DFT results

Crystal  Symmetry  Case  Method  Remark  Direction-averaged hole mass mh (harmonic mean) [m_e]
ordered AlTa0.5Nb0.5O4  #30  (100) biaxial strain, ε = -0.75%  PBEsol  doubtful  1.454